Calculated properties

MACE-MPA-0 (machine-learned potential) gives K2SnI6 (P4/mnc) (remark: without LO-TO splitting) a top optical phonon of 146 cm-1. PBE predicts that Y6GaC2Pb (P4/mmm) has a density of states at the Fermi level of 0.316 states/eV per atom. PBE gives Sr2OsGeO6 (Fm-3m) a volume of 12.1 Å³/atom. MACE-MPA-0 (machine-learned potential) predicts that Mg2CdZn3O6 (Cm) has a shear modulus (Hill average) of 36.29 GPa and a Young's modulus (Hill average) of 98.14 GPa. In the lab, PbBr2 (Pnma) shows a density of 6.7 g/cm³. rVV10 gives lead bromide (R-3m) (starting from R-3m structure 2) a density of 5.721 g/cm³, a mean distance to the nearest neighbour of 3.083 Å, a lattice constant a of 4.460 Å, a lattice constant c of 37.10 Å and a shortest distance from Pb to another atom of 3.083 Å. PBEsol gives M'-yttrium tantalate ((010) in-plane biaxial strain of -1%) (remark: doubtful: the result may have an error that comes from the set-up or the analysis) a mean electron mass of 1.71 m_e. SevenNet-l3i5 (machine-learned potential) gives In4PAs3 (Cmmm) (remark: without LO-TO splitting) a top optical phonon of 158 cm-1. WC predicts that lanthanum monosulfide (Fm-3m) (keeping the LuS lattice) has a density of states within about 0.2 eV of the Fermi level of 0.421 states/eV per atom and a mean Fermi velocity of 8.772 10⁵ m/s.